Formula & Space group & Case & Method & Remark & γ_surf [J/m^2] & measured \\
\hline
Au3In & Pmmn & (100) surface, 9.4 Å film & DFT (LDA) & - & 0.98 & - \\
Li3Ag (0001) & P6_3/mmc & 11.6 Å thick layer & RPBE & doubtful: it includes the strain energy of another functional's geometry & 0.59 & - \\
VTaC2 (110) & P4/mmm & 8.6 Å thick layer & DFT-PBEsol & - & 1.61 & - \\
MnP-type PtGe & Pnma & (001) surface, 6.1 Å film & DFT-r2SCAN & - & 1.15 & - \\
Ga3Al2P5 (11-20) & R3m & 5.8 Å thick layer & DFT-PBE & - & 0.86 & - \\
alpha-LiBO2 (010) & - & 6.6 Å thick layer & LAK & doubtful: it includes the strain energy of another functional's geometry & 0.78 & - \\
wurtzite AlAs (11-20) & - & 10.0 Å thick layer & PET-OMat-S (machine-learned potential) & - & 0.64 & - \\
TiGeSi (110) & F222 & 6.3 Å thick layer & DFT-PBEsol & - & 1.86 & - \\
Cs2FI (100) & P4/mbm & 8.7 Å thick layer & DFT-PBEsol & - & 0.12 & - \\
Hg5S2Se2Te (100) & Imm2 & 8.7 Å thick layer & DFT-PBEsol & - & 0.19 & - \\
PdPt5Ge3 (010) & Amm2 & 17.6 Å thick layer & PET-OMat-S (machine-learned potential) & - & 1.17 & - \\
wurtzite MgTe (10-10) & - & 16.0 Å thick layer & DFT-PBE & - & 0.29 & - \\
3C-Ag (111) & - & 12.0 Å thick layer & SCC-DFTB (tight binding) & - & 1.08 & Ag (Fm-3m): mean surface energy 1.14 J/m² (crystal-vapour) \\
wurtzite InN & P63mc & (11-20) surface, 9.0 Å film & PBE+D3 & doubtful: it includes the strain energy of another functional's geometry & 1.49 & - \\
Li2CrO3 (001) & C2/c & 7.0 Å thick layer & PBE+U & doubtful: it includes the strain energy of another functional's geometry & 1.38 & - \\
Al2O3 (11-20) & R3m & 7.5 Å thick layer & PET-MAD-S 1.6 (machine-learned potential) & - & 1.75 & Al2O3 (phase not stated): mean surface energy 0.905 J/m² (face) \\
hexagonal close-packed Al (10-10) & - & 4.9 Å thick layer & WC & doubtful: it includes the strain energy of another functional's geometry & 0.86 & Al (Fm-3m): mean surface energy 0.98 J/m² (solid-vapor surface) \\
wolframite NiWO4 (001) & - & 4.9 Å thick layer & MACE-MPA-0 (machine-learned potential) & - & 1.18 & - \\
TiTaSi4 (110) & F222 & 6.2 Å thick layer & DFT-r2SCAN & - & 2.56 & - \\
wurtzite ZnSe (10-10) & - & 14.0 Å thick layer & Stillinger-Weber (force field) & - & 0.82 & ZnSe (F-43m): surface energy 0.6 J/m² ((110) face, fracture energy, fracture experiments) \\
cubic AlSb (110) & - & 10.9 Å thick layer & DFT-PBEsol & - & 0.64 & - \\
rutile GeO2 (110) & P4_2/mnm & 12.7 Å thick layer & DFT-PBEsol & doubtful: it includes the strain energy of another functional's geometry & 1.11 & - \\
MgZnO2 (11-20) & R3m & 6.5 Å thick layer & PET-OMat-S+D3(BJ) (machine-learned potential) & - & 1.44 & - \\
CdMgTe2 & P3m1 & (11-20) surface, 11.4 Å film & DFT-PBE & - & 0.23 & - \\
rhombohedral Bi (11-20) & R-3m & 11.5 Å thick layer & DFT-PBEsol & doubtful: it includes the strain energy of another functional's geometry & 0.43 & Bi (phase not stated): mean surface energy 0.55 J/m² (523 K) \\
PtCu5 (10-10) & P-3m1 & 6.8 Å thick layer & MEAM (force field) & - & 1.40 & - \\
SrAgCuSi (11-20) & R3m & 6.3 Å thick layer & DFT-PBEsol & doubtful: it includes the strain energy of another functional's geometry & 1.16 & - \\
Rb4HCl3 (110) & P4/mmm & 9.7 Å thick layer & DFT-PBEsol & - & 0.11 & - \\
WAs (110) & I4_1md & 7.1 Å thick layer & PET-OMAD-S (machine-learned potential) & - & 1.51 & - \\
LaAu & Cmcm & (010) surface, 22.7 Å film & vdW-DF & - & 0.94 & - \\
NbIrSi (100) & Pnma & 9.6 Å thick layer & DFT-PBEsol & - & 3.35 & - \\
M'-LuTaO4 & P2/c & (010) surface, 10.8 Å film & DFT-PBEsol & - & 0.72 & - \\